DFT results

According to PBEsol, YInSc2N4 (R-3m, rhombohedral) has a direction-averaged hole mass mh (harmonic mean) of 0.403 m0, an isotropic shear modulus μ (Hill approximation) of 120.0 GPa, a VRH Young's modulus of 297.8 GPa, an elastic constant C11 of 370.9 GPa and an elastic constant C12 of 109.0 GPa.
At the r2SCAN+D3(BJ) level, Bi4S4I3Cl (Cm) (remark: doubtful) shows a direction-averaged hole mass mh (harmonic mean) of 1.257 m0.